Calculated properties

LAK run on ZrGeO₄ [No. 125] (remark: doubtful) finished: directionally averaged hole effective mass (harmonic mean) = 2.297 m₀